Calculated properties

In for Si in plane 2 (site 1, with 1 Ti and 4 Si as neighbours) at a contact of amorphous Ti0.50Si0.50 on Si, sample 3 by r²SCAN (VASP, relaxed, spin orbit: False) → segregation energy with respect to a bulk site -1.29 eV, change in electron Schottky barrier height 0.193 eV, volume increase due to the dopant 10.2 Å³
H2FSi-OH by OrbMol (a learned potential, on PBE0 structures) → Si-O bond energy 5.659 eV, energy change on reaction with one CF radical -2.158 eV
O_ads on Al(111) (O2 dose 300 L, dosing temperature 600 K) by kinetic Monte Carlo on BEEF-vdW (Quantum ESPRESSO) → atomic oxygen coverage Θ 1 ML
Pt migration along Si⁴⁺-O-Si⁴⁺ in amorphous SiO2 (model A, across site 12, Si-O-Si angle 129°) by PET-MAD (a learned potential) → ΔE of the hop 0.194 eV, activation energy for migration 0.555 eV
silicon diffusion via Si⁰-Si²⁺-O at the +7.0% strained SiO2/Si(001) interface (model B, entry 46, Si-Si bond length 2.34 Å, Si-O-Si bond angle 150°) by PET-MAD (a learned potential) → defect formation energy relative to the atom in c-Si 3.07 eV, ΔE of the hop 0.168 eV
O/Be(0001) system at an applied strain of -4.5% by PET-MAD (a learned potential) → Ead of O at 1/4 ML coverage -4.22 eV, differential Ead of O (θ from 1/4 to 1/2 ML) -3.62 eV, energy of adsorption of additional oxygen from 1/2 up to 1 monolayer coverage -0.717 eV, O–surface stretching frequency at 1/4 ML 547 cm^-1
chemisorbed O on 1 ML of Mo on Pt-covered Re(0001) strained by -2% by r²SCAN (our DFT code) (remark: may be unconverged) → ΔΦ at 1/4 ML 0.05 eV
boron impurity occupying silicon site 1 in plane 3, surrounded by 4 Si, at an amorphous Ti0.33Si0.67 contact on silicon (sample 3) by a tunnelling model on r²SCAN (our DFT code, unrelaxed) → log₁₀ of contact resistivity ρc in Ω-cm² -9.44